PBE0-D3(BJ)//ωB97X-D3(BJ) predicts that the reactant complex of the gas-phase abstraction TaCl5 + GeH3 → TaCl4 + GeH3Cl (doublet) (remark: not checked against measurements; strong spin-orbit coupling is left out) has an enthalpy at 298 K relative to the separated reactants of -37.9 kJ/mol.
PW6B95-D3(BJ)//ωB97X-D3(BJ) gives the product complex of the gas-phase protolysis Nb(N(CH3)2)5 + HCOOH → Nb(N(CH3)2)4(HCOO) + HN(CH3)2 (singlet) (remark: not checked against measurements) an enthalpy at 298 K relative to the separated reactants of -131.5 kJ/mol.
ωB97M-V//ωB97X-D3(BJ) gives the initial complex formed between NbCl₂F₃ and HCl in the gas phase before protolytic cleavage to NbCl₃F₂ and HF (2S+1 = 1) (remark: not checked against measurements) an enthalpy at 298 K relative to the separated reactants of -18.1 kJ/mol.
ωB97M-V//ωB97X-D3(BJ) gives the reactant complex of the gas-phase ligand exchange Pt(CH3)2(cod) + Al(CH3)2Cl → Pt(CH3)(cod)Cl + Al(CH3)3 (singlet; cod: 1,5-cyclooctadiene) (remark: not checked against measurements) an enthalpy at 298 K relative to the separated reactants of -66.5 kJ/mol.